Computed values

| formula | space group | method | result |
|---|---|---|---|
| ReSi23O48 | P1, No. 1 | DFT (r2SCAN) | formation energy -2.89 eV per atom |
| pyrite-type platinum diantimonide | - | DFT (r2SCAN) | shear modulus 69 GPa; Young's modulus 174 GPa |